* Cd2HfSnO6 (space group P21/c, No. 14): HSE06 (remark: doubtful: it includes the strain energy of another functional's geometry) energy of mixing from CdSnO3 and CdHfO3 in the Pnma structure -4.997 meV/atom